{"formula": "bare Ge(100), with buckled dimers (p(2×2))", "case": "surface Ge atom (bonded to 3 Ge, and to Si of the adsorbate; 0.4 Å below the adsorbate-free surface's top heavy atom) beside reacted SiH3Cl (split into SiH3 (on Ge) and Cl (on Ge)), coverage 0.78 per nm²", "xc": "r²SCAN+rVV10", "remark": "other products may be lower", "length of the shortest germanium–germanium bond [angstrom]": 2.46, "longest Ge–Ge bond length [angstrom]": 2.51, "substrate–adsorbate bond distance d(Ge–Si) [angstrom]": 2.37}